{"formula": "Ba2ZrTiO6", "sg": "Fm-3m", "case": "-0.75% uniaxial strain along [111]", "xc": "rigid-ion Morse (force field)", "volume [Å³/atom]": 13.7}